Computed values

formula	system	method	remark	C_Q(¹⁷O) [MHz]
amorphous InGaZnO4 of low density (4.75 g/cm³)	O atom (bonded to 2 Ga and 1 Zn; 2.76 Å from the defect) at interstitial H (charge -1; as H on metal; nearest metals In at 1.8 Å, Ga at 3.0 Å, Ga at 3.0 Å, In at 3.0 Å and Zn at 3.1 Å)	LAK on r2SCAN geometries	such values missed their lab check; a learned potential made the glass; usually not the lowest form at this charge	4.96